DFT results

HfTiN2 (P-3m1), (10-10) surface, 5.3 Å film | PBE | E_vac − E_F 3.93 eV
ordered Sn0.5Ge0.5(100) surface (Fmmm), 11.0 Å slab | MS2 | E_vac − E_F 4.25 eV
Mo(111) surface, 3.6 Å slab | PBE | E_vac − E_F 4.08 eV [experiment: work function = 4.55 eV (bcc, single crystal, (111) face)]
Rh, (0001) slab, ~11 Å thick, outermost Rh replaced by Ru | PBE | E_vac − E_F 5.28 eV
PtSi2Ti(010) surface (Pmn21), 16.4 Å slab | r2SCAN | E_vac − E_F 4.13 eV
InMnNi2(110) surface (Fm-3m), 4.3 Å slab | LDA | E_vac − E_F 4.56 eV
WMoTe4 (Pmn21), sheet, 1 layer | PBE+D3(BJ) (remark: doubtful: the result may have an error that comes from the set-up or the analysis) | E_vac − E_F 4.42 eV
WC-type CMo(11-20) surface, 5.8 Å slab | PBE | E_vac − E_F 3.90 eV [experiment: CMo (phase not stated): work function = 3.8 eV]